Computed values

- TaNbCr2Co2 (Imm2): PBEsol near-Fermi-level density of states (DOS, window half-width ≈ 0.2 eV) 1.352 states/eV per atom
- WAg (Pm-3m), at 6 gigapascals: r2SCAN near-Fermi-level density of states (DOS, window half-width ≈ 0.2 eV) 1.156 states/eV per atom, Fermi-surface average of vF 4.013 10⁵ m/s
- FeCo3Au3 (Cm): HSE06 near-Fermi-level density of states (DOS, window half-width ≈ 0.2 eV) 0.243 states/eV per atom, spin polarization ratio near the Fermi energy -16.89 %, largest local magnetic moment (spin contribution) 3.387 μ_B
- LaCoZn6 (P4/mmm): LDA (remark: not the ground state) near-Fermi-level density of states (DOS, window half-width ≈ 0.2 eV) 0.911 states/eV per atom, spin polarization ratio near the Fermi energy -12.24 %, largest local magnetic moment (spin contribution) 0.423 μ_B
- Ta2Nb7 (C2/m), at 2 gigapascals: r²SCAN+SOC near-Fermi-level density of states (DOS, window half-width ≈ 0.2 eV) 1.372 states/eV per atom
- AgCuSe6 (C2/m), +2% biaxial strain in the (100) plane: r²SCAN+rVV10 near-Fermi-level density of states (DOS, window half-width ≈ 0.2 eV) 0.321 states/eV per atom, energy difference ΔE with respect to the unstrained lattice 2.918 meV atom⁻¹, average in-plane stress (tensile positive) 0.991 GPa
- VReSe4 (Cm): rVV10 near-Fermi-level density of states (DOS, window half-width ≈ 0.2 eV) 0.369 states/eV per atom
- Co2AlSi2 (P-3m1), -2% biaxial strain in the (0001) plane: r2SCAN near-Fermi-level density of states (DOS, window half-width ≈ 0.2 eV) 0.262 states/eV per atom, energy difference ΔE with respect to the unstrained lattice 12.39 meV atom⁻¹, average in-plane stress (tensile positive) -8.391 GPa